Computed values

When anatase TiO2 with 1 Dy for Ti and 1 F for O in 16 formula units (lowest arrangement found, stress-free, space group Pm) is calculated with r2SCAN+rVV10 (remark: not checked against measurements), the shortest lattice constant is 3.779 Å, the middle lattice constant is 3.802 Å, the longest lattice constant is 9.767 Å, the volume per formula unit is 35.08 Å³ and the largest displacement from an ideal site is 0.62 Å.